CuGe2P3 in Imm2, O_i^0, simulation box of 30 atoms by BEEF-vdW → density of states within about 0.4 eV of the Fermi level 0.097 states/eV per atom
titanium (Ti) in P6/mmm, Sc_Ti (14-fold site), on 1 of 36 sublattice sites by r²SCAN+D3(BJ) → density of states within about 0.4 eV of the Fermi level 0.963 states/eV per atom
Y2CoGa2 in C2/m by PBEsol → density of states within about 0.4 eV of the Fermi level 0.849 states/eV per atom
La2CrFeB8 in Amm2 by r2SCAN → density of states within about 0.4 eV of the Fermi level 0.202 states/eV per atom, spin polarisation near the Fermi level 29.21 %, largest spin moment on one atom 2.096 μB
cadmium oxide (CdO) in Fm-3m by WC (remark: doubtful: the average over energy may be far from the value at the Fermi level itself, and can even change the other way) → density of states within about 0.4 eV of the Fermi level 0.291 states/eV per atom
YRu4Sn6 in I-42m by r²SCAN+D3(BJ) → density of states within about 0.4 eV of the Fermi level 0.551 states/eV per atom
D019 WIr3 by optB86b-vdW → density of states within about 0.4 eV of the Fermi level 0.568 states/eV per atom
TaW3S2Se6 in Pmm2 by r²SCAN+rVV10 → density of states within about 0.4 eV of the Fermi level 0.301 states/eV per atom